{"compound": "Pt₃ScGe₂", "space_group": "C2/m, monoclinic", "method": "r²SCAN", "average atomic basin volume of scandium from Bader analysis [Å^3]": 11.6, "average atomic basin volume of platinum from Bader analysis [Å^3]": 20.7, "average atomic basin volume of germanium from Bader analysis [Å^3]": 14.1}